C1 Li1 (space group Immm, no. 71) (under -1.5% of biaxial strain in the (100) plane) was studied in revTPSS, where its calculated largest energy gap near the Fermi level equals 3.585 eV and its calculated HOMO-LUMO energy gap ΔEHL equals 3.585 eV. SnGeSi2O8 (space group Pm) was studied in rigid-ion Morse (force field), where its highest zone-center phonon frequency of the computed cell equals 968.6 cm-1 and its mixing energy relative to GeSiO₄ and SnSiO₄ in the Pmn21 structure equals 14.86 meV per atom. Within PBEsol, a two-dimensional structure of SnO (stannous oxide) is found to have a unit cell dimension a of 3.769 angstrom, a mean nearest-neighbour distance of 2.221 angstrom, a separation of the outermost nuclei along the surface normal of 2.351 angstrom and a mean interatomic distance between tin and its 4 nearest neighbouring atoms of 2.221 angstrom. a (001)-oriented baddeleyite-type TaNO surface (5.1 Å film) was studied in PBE, where its electron affinity equals 4.59 eV. Te at the As position (Te_{As}) in B3 aluminum arsenide (1 in 16) was studied in PBE0 (remark: doubtful), where its total spin moment ms of the cell equals 0.000 μB and its largest atomic spin magnetic moment equals 0.000 μB. a (11-20)-oriented ordered Ga₀.₈Al₀.₂P surface (space group R3m, no. 160) (3.8 Å film) was studied in LDA, where its ionization energy equals 5.81 eV. The (11-20) surface of millerite (NiS) (space group R3m) (14.1 Å film) was studied in PBE, where its density of states within about 0.2 eV of the Fermi energy equals 0.504 states/eV per atom. Within TPSS, a neutral Mo-site vacancy (V_{Mo}) in ordered W₀.₈Mo₀.₂N (space group P-6m2, no. 187) (40-atom cell, from the pure elements) (remark: doubtful: it includes the strain energy of another functional's geometry) is found to have a formation energy of -0.98 eV. Within PET-OMat-S (machine-learned potential), I at the Te position (I_{Te}) (site 8 of 8) in ordered W₀.₇₅Mo₀.₂₅Te₂ (space group Pm, no. 6) (1 in 16) (remark: doubtful: it includes the strain energy of another functional's geometry) is found to have a substitution energy E_sub of -0.01 eV. Within vdW-DF2, Zr at the Ti position (Zr_{Ti}) in ordered Hf₀.₅Ti₀.₅Si (space group Pmn2₁, no. 31) (25% Zr) is found to have a density of states within about 0.4 eV of the Fermi energy of 0.338 states/eV per atom. Within PW91, a (10-11)-oriented Rh1 Ru2 surface (space group P-3m1, no. 164) (11.0 Å film) is found to have a calculated VBM–CBM gap of 0.00 eV. Within PBEsol, Cu4 O1 S1 (space group P-43m, no. 215) (remark: doubtful) is found to have an average high-frequency dielectric constant of 9.951 and an orientationally averaged refractive index in the long-wavelength limit of 3.155.